Simulation summary

| crystal | space group | case | method | volume [Å³/atom] |
|---|---|---|---|---|
| Sc2Pt8P | P4/mmm | at 3 GPa | N12 | 15 |